formula & space group & method & shear modulus [GPa] & Young's modulus [GPa] & Poisson ratio & density [g/cm³] & hydrostatic bulk modulus [GPa] & universal anisotropy index \\
\hline
Pb3SnTe4 & P4/mmm & r2SCAN+rVV10 & 28.4 & 70.5 & 0.24 & 7.73 & 45.0 & 2.5 \\
monoclinic Cd$_3$(SeO$_3$)$_2$(SeO$_4$) & P2$_1$ & r2SCAN & 15.1 & 41.3 & 0.37 & 5.30 & 48.1 & 2.3 \\
monoclinic Y$_2$RhZn$_2$ & C2/c & r2SCAN & 18.2 & 50.5 & 0.39 & 6.67 & 72.7 & 3.0 \\
orthorhombic V$_5$Ge & Cmmm & r2SCAN & 73.2 & 194 & 0.33 & 6.77 & 186 & 0.35 \\
KMg2Cd2As3 & R-3m & r2SCAN+rVV10 & 26.8 & 66.1 & 0.23 & 4.42 & 39.0 & 0.32 \\
hexagonal NbMoRh$_6$ & P$\bar{6}$m2 & r2SCAN & 143 & 368 & 0.29 & 11.8 & 285 & 0.10 \\
cubic Ta$_2$MoMn & Fm$\bar{3}$m & r2SCAN & 89.8 & 238 & 0.32 & 13.7 & 223 & 0.64 \\
tetragonal BaRh$_2$SnAs & I4mm & r2SCAN & 35.7 & 91.0 & 0.28 & 7.61 & 64.1 & 0.81 \\